At the PET-OMat-S (machine-learned potential) level, ZrNiSi4 (space group R-3m) shows a bulk modulus B0 of 121 GPa.
According to PET-MAD-S 1.6+D3(BJ) (machine-learned potential), SrGeF6 (space group R-3m) has a bulk modulus B0 of 69 GPa.
At the MACE-MPA-0 (machine-learned potential) level, Co3Pt2 (space group R-3m, #166) shows a bulk modulus B0 of 226 GPa.
At the SevenNet-l3i5 (machine-learned potential) level, Ga3In2N5 (space group I-4m2, #119) shows a bulk modulus B0 of 153 GPa.
At the SevenNet-l3i5+D3(BJ) (machine-learned potential) level, Ca2LaRuO6 (space group P-1) (remark: not the ground state; doubtful) shows a bulk modulus B0 of 132 GPa.
At the PET-OMAD-S (machine-learned potential) level, Br4Cs2InK (space group P2/m, #10) shows a bulk modulus B0 of 16 GPa.
According to DFT-r2SCAN, CuGeY (space group P63mc, #186) (remark: doubtful) has a bulk modulus B0 of 96 GPa.
According to DFT-PBEsol, C2P2Ti3V (space group P3m1, #156) has a bulk modulus B0 of 210 GPa.
At the rVV10 level, BrHLu (space group R-3m, #166) shows a bulk modulus B0 of 38 GPa.
At the PET-OMat-S (machine-learned potential) level, Cl6MnNa2Sn (space group R3, #146) shows a bulk modulus B0 of 27 GPa.
According to PET-OMAD-S (machine-learned potential), BaHf2O6Pb (space group Imm2, #44) has a bulk modulus B0 of 141 GPa.
At the DFT-r2SCAN level, SSeSn5Te3 (space group Cm, #8) shows a bulk modulus B0 of 31 GPa.
At the DFT-PBEsol level, Au2NbW (space group Pmmm, #47) shows a bulk modulus B0 of 231 GPa.
According to DFT-PBEsol, K5H4Br (space group Immm) has a bulk modulus B0 of 14 GPa.
At the DFT-r2SCAN level, AgBiBr2S (space group Cmcm, #63) shows a bulk modulus B0 of 38 GPa.
At the rVV10 level, BrHf2I3Se4 (space group P1, #1) shows a bulk modulus B0 of 22 GPa.
According to PET-OMat-S (machine-learned potential), Ge4MnNi3Y2 (space group C222, #21) has a bulk modulus B0 of 105 GPa.
According to HSE06+D3(BJ), BrClCu (space group P21/m, #11) (remark: doubtful) has a bulk modulus B0 of 22 GPa.
At the optB88-vdW level, GaInS6Sc2 (space group Pm, #6) shows a bulk modulus B0 of 29 GPa.
According to DFT-PBEsol, SnZnZr6 (space group P-6m2, #187) has a bulk modulus B0 of 107 GPa.
According to DFT-PBEsol, IrMoO6Ru (space group P3m1, #156) has a bulk modulus B0 of 305 GPa.
According to EAM (force field), Au2Cu4Pt (space group I4/mmm, #139) (remark: doubtful: it relaxed to a cell whose proportions differ from the given one's by over 8%) has a bulk modulus B0 of 112 GPa.
According to SevenNet-l3i5 (machine-learned potential), AlH6KLiNa (space group F-43m, #216) has a bulk modulus B0 of 37 GPa.
At the PET-OMAD-S (machine-learned potential) level, BaAlCuAs2 (space group I-4m2) shows a bulk modulus B0 of 58 GPa.